[r2SCAN] ZrTiCSe (space group #187), neutral V_Se (next to 6 Zr), 32-atom host supercell: average outward displacement of the defect's nearest neighbors = -0.008 Å, max. displacement of host atoms = 0.043 Å
[r2SCAN] manganese aluminum boride MAB phase, Ga_B, substitution level 1/10: DOS within ~0.4 eV of E_F = 0.449 states/eV per atom, spin polarization P close to the Fermi level = -47.12 %, total spin moment per cell = 26.09 μB, highest spin magnetic moment among all atomic sites = 2.903 μB
[r2SCAN] La4ZrSc3Bi2Sb2 (space group #5) (remark: doubtful: the cell and its end members may not have kept one structure): ΔE_mix vs. I4mm La2Sc2BiSb and I4mm La2Zr2BiSb = 10.11 meV atom⁻¹
[r2SCAN] Ni2MnGa (space group #139), (1 0 0)-oriented surface, film thickness 7.5 Å: E_vac − E_F = 4.4 eV
[r2SCAN+rVV10] Mn2CuAs2O8 (space group P-1), (001) surface, 6.2 Å film: ionisation energy = 6.4 eV
[PBEsol] Fe4Rh4Ni5 (space group #2), neutral V_Fe, 26-atom host supercell: average outward displacement of the defect's nearest neighbors = -0.020 Å, max. displacement of host atoms = 0.069 Å
[BEEF-vdW] TiNb5C2N4 (space group #1): DOS within ~0.4 eV of E_F = 0.411 states/eV per atom
[PBEsol] Cd2HgS2Te (space group #44): average volume per atom = 28 Å3/atom